Calculated properties

Crystal	Symmetry	Functional	Result
CuLi₅Se₃	C2/c, No. 15	r²SCAN	volume 17.3 Å³ per atom
AgS₈Sn₃Tl₂	R3m, No. 160	r2SCAN+rVV10	mean Bader basin volume (Tl) 35.8 Å³; mean Bader basin volume (Ag) 16.5 Å³; mean Bader basin volume (Sn) 14.5 Å³; mean Bader basin volume (S) 28.5 Å³